Calculated properties

LuAgS2 [I41/amd] by r2SCAN+rVV10 → net moment 0.0 μB per atom
Cd3V2O8 (cadmium orthovanadate) [Cmce] by DFT-r2SCAN → net moment 0.0 μB per atom
Mo2 Ni1 P1 [P21/m] by DFT-r2SCAN → net moment 0.0 μB per atom
Ca1 K1 Sb1 [P4/nmm] by DFT-r2SCAN → net moment 0.0 μB per atom
Bi5 I1 Sr8 [I-4] by DFT-r2SCAN → net moment 0.0 μB per atom
Cd2 Hg1 S1 Se2 [Cmc21] by DFT-HSE06 → net moment 0.0 μB per atom
Er1 Pt5 [P6/mmm] by DFT-r2SCAN (remark: 4f moments left out) → net moment 0.0 μB per atom
Al2 Mo1 O6 [P42/mnm] by r2SCAN+U → net moment 0.0 μB per atom
Ag2 Cd1 Se2 Si1 Te2 [P1] by r2SCAN+rVV10 → net moment 0.0 μB per atom
Ga8 O14 Si1 [Pmc21] by DFT-r2SCAN → net moment 0.0 μB per atom
SmCu2Al [P63/mmc] by DFT-r2SCAN (remark: 4f moments left out) → net moment 0.0 μB per atom
In1 La2 Te1 [Cmcm] by DFT-r2SCAN → net moment 0.0 μB per atom
RaF2 (radium fluoride) [Fm-3m] by DFT-r2SCAN → net moment 0.0 μB per atom
Cu1 Hf2 N1 [P63/mmc] by DFT-r2SCAN → net moment 0.0 μB per atom
F36 Mo3 O4 Re1 Sb4 [P1] by r2SCAN+rVV10 (remark: the magnetic order is undecided) → net moment 0.0 μB per atom
Ba8Bi5S [I-4] by DFT-r2SCAN → net moment 0.0 μB per atom
Mg7Zn4GeO12 [P3m1] by r2SCANh → net moment 0.0 μB per atom
Be1 O2 Zn1 [Pna21] by r2SCAN+rVV10 → net moment 0.0 μB per atom
TaMn3Ni12 [Im-3m] by DFT-r2SCAN → net moment 1.0 μB per atom
Au1 Cs4 K2 [I4/mmm] by DFT-r2SCAN → net moment 0.0 μB per atom
Ba1 Nd2 S4 [Pnma] by DFT-r2SCAN (remark: 4f moments left out) → net moment 0.0 μB per atom
SrPtBi2 [P4/nmm] by r2SCAN+rVV10 → net moment 0.0 μB per atom
Mo1 N3 Y1 [Pna21] by DFT-r2SCAN → net moment 0.0 μB per atom
CdBe2Se3 [Cmc21] by DFT-HSE06 → net moment 0.0 μB per atom
P2 Sr1 [P21/c] by DFT-r2SCAN → net moment 0.0 μB per atom
Ga1 N1 Zr2 [P63/mmc] by DFT-r2SCAN → net moment 0.0 μB per atom
Lu2 Pt1 [Pnma] by r2SCAN+rVV10 → net moment 0.0 μB per atom
Ga3 K1 [I-4m2] by r2SCAN+rVV10 → net moment 0.0 μB per atom
Mg2HgSe3 [I-4m2] by r2SCAN+rVV10 → net moment 0.0 μB per atom
Gd1 Ir1 [Cmcm] by DFT-r2SCAN (remark: the magnetic order is undecided) → net moment 0.0 μB per atom
PrB2O4Cl [P-1] by DFT-HSE06 (remark: 4f moments left out) → net moment 0.0 μB per atom
C1 Ga1 Ti1 V1 [P63mc] by DFT-r2SCAN → net moment 0.0 μB per atom